Calculated properties

formula	symmetry	system	method	result
monoclinic hafnium bismuth silicide Hf₉BiSi₅	C2/m	distant pair	WC	average DOS within approximately ±0.4 eV of the Fermi level 0.633 states/eV per atom
tetragonal Ca₉In₄ intermetallic	I4/m	(101)-oriented surface, slab thickness = 4.9 Å	PET-OMat-S (machine-learned potential)	specific surface energy 0.46 J/m2
rhombohedral hafnium zinc carbide Hf₂ZnC	R3̄m	-	GGA-PBEsol	theoretical band gap 0.00 eV
TiIrZnGa	F-43m	(110) surface, 12.9 Å film	MACE-MPA-0 (machine-learned potential)	specific surface energy 1.23 J/m2
monoclinic TaSn₂S₄Se₂	C2/m	point defect Seᵢ⁰, supercell size: 27 atoms	r²SCAN+D3(BJ)	average DOS within approximately ±0.4 eV of the Fermi level 0.249 states/eV per atom
FrLuS2	R-3m	(11-20) surface, 9.9 Å film	r²SCAN+SOC	specific surface energy 0.55 J/m2
monoclinic CsTlTeSe₂	C2/m	(010)-oriented surface, slab thickness = 8.1 Å	HSE06 hybrid DFT	theoretical band gap 0.61 eV
tetragonal hafnium ruthenium silicide HfRu₂Si₂	I4/mmm	(100)-oriented surface, slab thickness = 8.1 Å	r²SCAN+SOC	vacuum work function 4.79 eV
ScAgSn2Se4	P2/m	neutral Sn vacancy (site 1 of 2), 32-atom cell	r2SCAN meta-GGA	average outward displacement of the defect's nearest neighbors 0.041 Å; maximum change in position of a host atom 0.174 Å
orthorhombic barium strontium zinc phosphide BaSrZnP₂	Cmc2₁	(110)-oriented surface, slab thickness = 8.2 Å	PET-OMAD-S+D3(BJ) (machine-learned potential)	specific surface energy 1.15 J/m2
Ru2GeSi	P21	(100) surface, 9.5 Å film	r2SCAN meta-GGA	vacuum work function 4.62 eV
Eu2OI2	Ibam	-	r²SCANh	theoretical widest gap in the density of states around E_F 0.702 eV; theoretical highest occupied to lowest unoccupied eigenvalue gap 0.702 eV; maximum local spin moment 6.791 μ_B
trigonal lithium uranium nitride Li₂UN₂	P3̄m1	(112̄0)-oriented surface, slab thickness = 3.4 Å	HSEsol	magnetic moment 0.40 μB per atom
rhombohedral Mg₄Au₂Sn intermetallic	R3̄m	point defect Mg_{Au}⁰, supercell size: 28 atoms	GGA-PBEsol	average DOS within approximately ±0.4 eV of the Fermi level 0.336 states/eV per atom
monoclinic In₆GaAs₅Sb₂	Cm	point defect v_{In}⁰ (site 6 of 6), 42-atom supercell, elemental reference states	PET-OMat-S (machine-learned potential)	E_form 1.35 eV
orthorhombic GeSi₃C₃Sn	Amm2	(010)-oriented surface, slab thickness = 10.3 Å	r2SCAN meta-GGA	specific surface energy 1.56 J/m2